Computed values

We ran r2SCAN+rVV10 on a single Ru adatom at a square-microfacet (A-type) step on Ru(0001) with Ge occupying every third site along its edge (remark: this method missed its lab check on barriers; the program warned about an electronic state; functionals disagree on its spin; the slab's magnetism may be an artefact; the added element's arrangement is assumed) and found that its energy barrier for an adatom at the upper step edge to descend by exchange with a step-edge atom is 0.495 eV.